{"formula": "hydroxylated anatase TiO2(001) (4.7 terminal OH nm⁻²) after exchange of 3.1 OH nm⁻² for F", "case": "removal of one surface atom as TiF4(g), in-plane supercell area: 1.28 nm2", "xc": "RPBE//r2SCAN+rVV10", "remark": "not checked against measurements; a rebuilt layer, which a real surface needn't reach; an upper bound", "removal energy at the easiest site found, with any ligands taken from the surface [eV]": 4.26}
{"formula": "InGaZnO4 quenched into the amorphous state at 270 K ps⁻¹", "case": "O atom (neighbours Zn at 1.93 Å (which has 4 O), Zn at 1.97 Å (3 O), In at 2.01 Å (4 O); 2.52 Å from the defect) at an O vacancy holding one H (charge -1; as H on metal; the missing O was bonded to 2 In, 1 Ga and 1 Zn; nearest metals Zn at 1.8 Å, In at 1.8 Å, Ga at 1.9 Å, In at 2.7 Å and Ga at 3.3 Å)", "xc": "LAK on r2SCAN geometries", "remark": "such values missed their lab check; a learned potential made the glass; it may ionize in a larger cell; metals trap two of the electrons, and in HSE06 such forms are almost never as stable as charge +1; includes a lasting rearrangement of the glass; the sign means little, as η is near 1", "C_Q(¹⁷O) [MHz]": 4.35, "quadrupole asymmetry parameter η": 0.91}
{"formula": "alpha-quartz SiO2", "sg": "P3221", "case": "Re_Si, total magnetic moment 1 μB for q = 0 and 2 μB for q = -1, metastable configuration at q = -1", "xc": "DD-r2SCAN + one-dimensional multiphonon theory with HSE06 coupling", "remark": "a lower electronic state was found; from an extrapolated curve; other routes probably dominate; depends on where the coupling is taken; such values missed their lab check badly, and real capture can be far faster", "σn (direct multiphonon, 300 K, q = 0) [cm²]": 1.6e-21}
{"formula": "gas-phase reaction ScEt3 → ScEt2 + Et", "xc": "a collision-limit estimate on ωB97M(2)//PBE0-D3(BJ)", "remark": "not checked against measurements", "log10 of an upper bound on the high-pressure rate constant in s⁻¹ at 200 °C": -11.9, "log10 of an upper bound on the high-pressure rate constant in s⁻¹ at 300 °C": -6.5, "log10 of an upper bound on the high-pressure rate constant in s⁻¹ at 400 °C": -2.6}
{"formula": "reaction MoCl5(g) + 5/3 NH3(g) → Mo(s) + 5/6 N2(g) + 5 HCl(g)", "xc": "ωB97M(2) with measured sublimation enthalpies", "remark": "the same calculation in ωB97M-V missed its lab check", "ΔrH(298 K) [eV]": 0.19}
{"formula": "EI fragmentation pathway MgS + e⁻ → Mg⁺ + S + 2e⁻ (gas phase)", "xc": "PBE0-D3(BJ)//ωB97X-D3(BJ)", "remark": "not checked against measurements", "thermochemical onset at 0 K [eV]": 9.66}
{"formula": "vacuum-separated ZrO2 (001) slab containing 6 cation planes and constructed from the non-centrosymmetric orthorhombic structure (space group Pca2_1)", "case": "polar axis ∥ c, adsorbate-free, P+ and P− faces refer to the as-cut slab", "xc": "one-shot HSE06 on r2SCAN+rVV10 orbitals and geometries", "remark": "not checked against measurements; the film left that phase as it relaxed, and what it became depends on the search; the k-mesh can miss a band edge", "ionisation energy EI on the P+ side [eV]": 8.23, "ionization potential (IP) of the negative polar face [eV]": 8.23, "electron affinity χ of the positively poled surface [eV]": 2.84, "EA (negative polar face) [eV]": 2.84, "calculated VBM–CBM gap (counting any surface states) [eV]": 5.39}
{"formula": "surface reaction Ir(CH3C(O)CC(CH3)O)_ads → Ir_ads + CH3C(O)CC(CH3)O_ads on Ir(111)", "xc": "harmonic transition-state theory on r2SCAN+rVV10//rev-vdW-DF2", "remark": "the same calculation in rev-vdW-DF2 missed its lab check on barriers", "log10 of the forward rate constant in s⁻¹ at 200 °C": 3.3, "log10 of the forward rate constant in s⁻¹ at 300 °C": 5.1, "log10 of the forward rate constant in s⁻¹ at 400 °C": 6.4, "log10 of the backward rate constant in site⁻¹ s⁻¹ at 300 °C and unit coverages": 7.5}
{"formula": "interstitial H in amorphous In-Zn oxide (In:Zn = 2:1)", "case": "charge -1, as a hydroxyl whose O is bonded to In at 2.27 Å, In at 2.31 Å, In at 2.32 Å, with the next O 1.78 Å from H", "xc": "r2SCAN", "remark": "a learned potential made the glass; this method's wavenumbers just missed their lab check", "O-H stretching vibration wavenumber without anharmonic correction [cm-1]": 3342, "O-H bond length [Å]": 0.983, "Bader charge of H [e]": 0.59}
{"formula": "gaseous Al(CH3CH(CH2)CH3)2(CH3)", "case": "N2 bath gas at 100 Pa, reactant at 10 Pa", "xc": "unimolecular rate theory on PBE0-D3(BJ)", "remark": "the same calculation in ωB97M-V missed its lab check on main-group rates", "log10 of the total first-order rate constant for one-step unimolecular decomposition, in s⁻¹, at 100 °C": -1.7, "log10 of the total first-order rate constant for one-step unimolecular decomposition, in s⁻¹, at 200 °C": 1.4, "log10 of the total first-order rate constant for one-step unimolecular decomposition, in s⁻¹, at 300 °C": 3.5, "log10 of the total first-order rate constant for one-step unimolecular decomposition, in s⁻¹, at 400 °C": 4.9, "decomposition temperature at a total one-step unimolecular rate of 0.01 s⁻¹ [°C]": 90}
{"formula": "CHCCHCHCHC/IrSi(011), Si-terminated, axes b < a < c", "xc": "rev-vdW-DF2", "remark": "this method missed its lab check", "ΔE_form (ref. CH4(g) and H2(g)) [eV]": 7.74}
{"formula": "the gas-phase reaction [Ti(NH2)4]2 → 2 Ti(NH2)4", "xc": "a collision-limit estimate on PBE0-D3(BJ)", "remark": "not checked against measurements", "log10 of an upper bound on the high-pressure rate constant in s⁻¹ at 200 °C": 10.6, "log10 of an upper bound on the high-pressure rate constant in s⁻¹ at 300 °C": 12.5}
{"formula": "clean RuAl(110)", "case": "surface Ru atom (bonded to 6 Al and 4 Ru, and to As of the adsorbate; 0.1 Å above the adsorbate-free surface's top heavy atom) beside intact adsorbed AsH3, at a coverage of 1.00/nm²", "xc": "RPBE ΔSCF on r2SCAN+rVV10 geometries", "remark": "its lab check passed, but had no case like this; its calibration, in a metal, may not carry over; at best metastable, as a reacted form is lower", "BE(Ru 3d5/2) relative to the Fermi edge with single-line experimental calibration [eV]": 278.90}
{"formula": "clean (0001) surface of ruthenium", "case": "reaction HfCp2Cl2 → C10H9Cl2Hf* + H* (by C-H scission; HfCp2Cl2 = dichlorobis(cyclopentadienyl)hafnium) at a full inhibitor layer of acetic acid (bound by AcOH → C2H3O2* + ½ H2; 7.6 per nm²), less one molecule per cell,, 1.57 nm² surface unit cell, gas-phase pressure of 10 Pa", "xc": "transition-state theory on r2SCAN+rVV10", "remark": "not checked against measurements; with estimated vibrations", "log₁₀ of the Arrhenius prefactor for the surface reaction starting from the adsorbed state, in s⁻¹, at 250 °C": 12.2, "log10[k(250 °C)/s⁻¹] for the adsorbed precursor state reacting": -9.5}
{"formula": "N2(ads) on Mo5Si3(110) with Si termination", "xc": "detailed balance with unit sticking on r2SCAN+rVV10//rev-vdW-DF2", "remark": "the same calculation in rev-vdW-DF2 missed its lab check on binding energies", "log10(k_des/s⁻¹) at 200 °C": 10.7, "log10(k_des/s⁻¹) at 300 °C": 11.5, "log10(k_des/s⁻¹) at 400 °C": 12.0}
{"formula": "Cl-covered Ge(110)", "case": "reaction SiH4(g) + Cl* → H* + SiH3Cl(g) (exchange with a surface group; the two bonds swap partners) at a surface Ge atom, 1.36 nm² cell", "xc": "r2SCAN+rVV10", "remark": "not checked against measurements; includes the strain of a crowded layer", "barrier height referenced to the adsorbed state [eV]": 1.84, "transition state energy with respect to the isolated reactants [eV]": 1.64, "Eb,rev referenced to the adsorbed products [eV]": 2.52, "ΔE‡_overall, largest rise from any state to a subsequent one, desorption step included [eV]": 1.84}